Computed values

- Na2InBiI6 (space group R3): DFT (PBEsol) formation energy from the elements -0.94 eV atom⁻¹
- In2Ga2Al3Sb7 (space group R3m): DFT (r2SCAN) formation energy from the elements -0.23 eV atom⁻¹
- Cl5NiRb2 (space group I4mm, #107): DFT (PBEsol) formation energy from the elements -1.33 eV atom⁻¹
- C2Ge3Pb (space group P3m1, #156): DFT (LDA) (remark: doubtful: it includes the strain energy of another functional's geometry) formation energy from the elements 0.84 eV atom⁻¹
- CuFO (space group C2/m, #12): r²SCAN+D3(BJ) formation energy from the elements -0.83 eV atom⁻¹
- BaSiZn2 (space group Pmmn, #59): BEEF-vdW formation energy from the elements -0.20 eV atom⁻¹
- CuLuP2 (space group P4/nmm, #129): DFT (r2SCAN) formation energy from the elements -0.94 eV atom⁻¹
- Ag2Co3Ti2 (space group R3m, #160): SevenNet-l3i5 (machine-learned potential) formation energy from the elements 0.12 eV atom⁻¹
- Zr4WN4 (space group I4/m): DFT (r2SCAN) formation energy from the elements -1.57 eV atom⁻¹
- Sr2Lu2O5 (space group P4/mmm): MACE-MPA-0 (machine-learned potential) formation energy from the elements -3.26 eV atom⁻¹
- CrV11 (space group Cmmm, #65): PET-OMat-S (machine-learned potential) formation energy from the elements -0.01 eV atom⁻¹
- AlCoNb (space group P63/mmc, #194): DFT (r2SCAN) formation energy from the elements -0.29 eV atom⁻¹
- FeSi3Zr2 (space group P63/mmc, #194): SOGGA11 formation energy from the elements -0.57 eV atom⁻¹
- ordered MnS0.25Se0.75 (space group Amm2, #38): DFT (r2SCAN) (remark: not the ground state; doubtful) formation energy from the elements -0.92 eV atom⁻¹
- CuPbSbTe3 (space group P21/m, #11): hybrid DFT (HSE06) formation energy from the elements -0.22 eV atom⁻¹
- AgCu6Ge (space group P-6m2, #187): hybrid DFT (HSE06) (remark: doubtful: it includes the strain energy of another functional's geometry) formation energy from the elements 0.02 eV atom⁻¹
- Bi4ScSe7 (space group P-3m1, #164): hybrid DFT (HSE06) (remark: doubtful: it includes the strain energy of another functional's geometry) formation energy from the elements -0.60 eV atom⁻¹
- CdMg4O5 (space group I4/mmm): DFT (r2SCAN) formation energy from the elements -2.59 eV atom⁻¹
- K2InGaSb2 (space group Cm): LAK formation energy from the elements -0.46 eV atom⁻¹
- CuHfSn (space group P63/mmc, #194): DFT (PBEsol) formation energy from the elements -0.34 eV atom⁻¹
- Ba3Nb4O15Sr2 (space group P3m1, #156): MS2 (remark: doubtful: it includes the strain energy of another functional's geometry) formation energy from the elements -3.00 eV atom⁻¹
- CdO3Zn2 (space group Cmc21, #36): DFT (PBEsol) formation energy from the elements -1.33 eV atom⁻¹
- AsFeNb (space group P-62m, #189): hybrid DFT (HSE06) (remark: not the ground state; doubtful: it includes the strain energy of another functional's geometry) formation energy from the elements -0.32 eV atom⁻¹
- Nb2Mn3Pt (space group P63/mmc): DFT (r2SCAN) formation energy from the elements -0.11 eV atom⁻¹
- Mg2S7Zn5 (space group R3m, #160): PBEsol+D3(BJ) (remark: doubtful: it includes the strain energy of another functional's geometry) formation energy from the elements -1.02 eV atom⁻¹
- Cu2MgMnN (space group P4/mmm, #123): MACE-MPA-0 (machine-learned potential) (remark: not the ground state) formation energy from the elements 0.05 eV atom⁻¹
- CoIrRu (space group P3m1, #156): DFT (LDA) (remark: doubtful: it includes the strain energy of another functional's geometry) formation energy from the elements 0.04 eV atom⁻¹
- Ag2S3 (space group R-3m, #166): r²SCAN+D3(BJ) formation energy from the elements 0.09 eV atom⁻¹
- PbSr4Te5 (space group I4/mmm, #139): DFT (LDA) formation energy from the elements -1.56 eV atom⁻¹
- Al4Ce2GaSi (space group Amm2, #38): DFT (PBEsol) formation energy from the elements -0.45 eV atom⁻¹
- GdMg2Pt9 (space group R-3m, #166): DFT (PBEsol) formation energy from the elements -0.61 eV atom⁻¹
- ordered GeSe0.25Te0.75 (space group Cm, #8): rSCAN (remark: doubtful: it includes the strain energy of another functional's geometry) formation energy from the elements -0.06 eV atom⁻¹